First-principles data

| formula | system | method | remark | Arrhenius activation energy for desorption of the gaseous product at 250 °C [eV] | log10 of the prefactor of desorption of the gaseous product in s⁻¹ at 250 °C | log10 k in s⁻¹ for the product desorption step at 250 °C |
|---|---|---|---|---|---|---|
| amorphous HfO$_2$ surface bearing 6.7 OH groups per nm² | reaction C5H9O2* + H2O → tBuCOOH + OH* at a full inhibitor layer of pivalic acid (bound by tBuCOOH + OH* → C5H9O2* + H2O; 3.3 per nm²), supercell area 1.19 nm², p$_{gas}$ = 10 Pa | transition-state theory on r2SCAN+rVV10 | this method missed its lab check on layers' densities and losses; one patch of a glass that a learned potential made | 0.95 | 18.9 | 9.7 |